gaseous SiCl(NMe2), name: chloro(dimethylamido)silicon | r2SCAN-D4//ωB97X-D3(BJ) (remark: not checked against measurements) | ionisation energy (vertical): 8.80 eV | adiabatic IE: 8.31 eV | adiabatic electron affinity Eea: 0.37 eV | vertical detachment energy (VDE) of the anion: 1.31 eV
S adsorbed on free-standing single-layer h-BN | r2SCAN+rVV10 | stable charge state at midgap Fermi level: 0.00 e
hydrogen-terminated Si0.5Ge0.5 (100)-(2×1) with singly capped dimer atoms, modified by adding 2.4 × 10¹⁴ cm⁻² of HF, recoil ejection of GeH2 from the surface, kick along the outward normal to the group GeH2 as a whole, which has 1 Ge-Si and 1 Ge-Ge bonds to the surface and whose Ge lies 2.98 Å below the highest atom, 1.22 nm² cell at 0 K, one trajectory after a recoil of 5.64 eV | r2SCAN molecular dynamics | potential energy change ΔV at 323.8 fs along the trajectory: 4.64 eV
interstitial H in amorphous In-Ga-Zn oxide (In:Ga:Zn = 1:3:2), 168-atom sample no. 5 | DD-PBE0 + transition-state theory with r2SCAN prefactors (remark: a learned potential made the glass; the activation energy is too high, to judge by measurements; the highest saddle's energy is only estimated) | log10 diffusion coefficient (cm²/s) of the defect with charge +1 at T = 100 °C: -20.9 | log10 diffusion coefficient (cm²/s) of the defect with charge +1 at T = 200 °C: -16.7 | log10 diffusion coefficient (cm²/s) of the defect with charge +1 at T = 300 °C: -14.0 | log10 diffusion coefficient (cm²/s) of the defect with charge +1 at T = 400 °C: -12.1
amorphous-phase Al2SiO5, reaction Si-O + H2O → Si-OH + H-O of one molecule with one Si-O bond, 3-bond average, typical sites | r2SCAN on r2SCAN+rVV10 geometries (remark: barely checked against measurements; a learned potential made the glass; probably about 0.2 eV too low, to judge by coupled cluster on molecules; the search is unsure in glasses with a metal; at some sites the attacked bond doesn't fully break; includes the molecule's move from another atom, where it may react more easily; at some sites a higher saddle may lie on the way) | transition-state energy above the molecule's lowest state beside the bond: 2.36 eV
N adatom on free-standing phosphorene | hybrid DFT (HSE06) (remark: the same atoms are lower as another defect; not checked against measurements) | binding energy of the free neutral atom to the sheet (positive if bound): 3.17 eV
wurtzite ZnO, (0001) film at +3% biaxial strain, uniform polarization reversal through the layered hexagonal structure | r2SCAN+rVV10 (remark: this method missed its lab check; real films switch at far lower fields) | intrinsic switching field from the maximum slope of the energy path, forward: 15.0 MV/cm | theoretical intrinsic coercivity from the steepest slope of the polarization-reversal path, backward: 14.9 MV/cm
the gas-phase ion-pair formation e⁻ + SbHCl2 → SbCl2⁺ + H⁻ + e⁻ | CCSD(T)//ωB97X-D3(BJ) (remark: not checked against measurements) | thermochemical threshold at 0 K: 10.17 eV
non-crystalline SiCN hydrogenated to 39 at.% H (cell formula Si36N22C28H54), reaction Si-N + H2S → Si-SH + H-N of one molecule with one Si-N bond, local environment of one bond chosen for a low-lying saddle point: length 1.77 Å, target Si attached to 2 N and 2 C, departing N attached to 1 H and 2 Si at 116° and 118° relative to the bond | r2SCAN+rVV10 (remark: barely checked against measurements; the glass is a bond-switching model; probably about 0.2 eV too low, to judge by coupled cluster on molecules; the highest of 2 saddles; the attacked bond doesn't fully break; a higher saddle may lie on the way) | transition state energy ETS (referenced to the free gas and pristine glass): 0.13 eV | transition-state energy above the molecule's lowest state beside the bond: 0.56 eV
bare Pt(111) slab, one impact of a neutral 14.3 eV Xe atom, polar angle of incidence 45°, impact parameters of 0.70 Å and 1.57 Å with respect to two first-layer Pt atoms, surface temperature 0 K, depth counted downward from the top host atom | r2SCAN molecular dynamics (remark: one trajectory, not a mean) | shortest projectile–atom distance in the 90.5 fs snapshot: 1.97 Å | shortest projectile–atom distance in the 94.6 fs snapshot: 1.96 Å | shortest projectile–atom distance in the 141.6 fs snapshot: 2.91 Å | shortest projectile–atom distance in the 187.1 fs snapshot: 3.37 Å | shortest projectile–atom distance in the 209.8 fs snapshot: 3.74 Å | shortest projectile–atom distance in the 255.5 fs snapshot: 4.70 Å
*Mo(NH2)Br → *Mo(HBr)(NH) on β-Mo2N(001) (Mo/N termination) | harmonic transition-state theory on RPBE//rev-vdW-DF2 (remark: only an estimate, as no saddle converged) | log10 of the reverse rate constant in s⁻¹ at 300 °C: 13.1
bilayer of a-Al2O3 on top of a-Si3N4, Al atom (bonded to 3 O at 1.74 to 1.80 Å and 1 N at 1.88 Å; 1.4 Å into the amorphous Al2O3 from the interface) in a stack | hybrid DFT (HSE06) (remark: one small model of the interface) | ground-state intrinsic atomic orbital charge q_IAO of Al: 1.28 e